DFT results

According to LAK on r²SCAN geometries, a Zn atom (bonded to 4 O; 2.89 Å from the defect) at interstitial H (charge +1; as a hydroxyl; nearest metals Ga at 2.5 Å, Ga at 2.6 Å, In at 2.6 Å, In at 2.7 Å and In at 2.7 Å) in a-InGaZnO4 (cooling rate 3 K/ps) (remark: such values missed their lab check; a learned potential made the glass; the sign means little, as η is near 1) has a quadrupole coupling C_Q of ⁶⁷Zn of -27.9 MHz.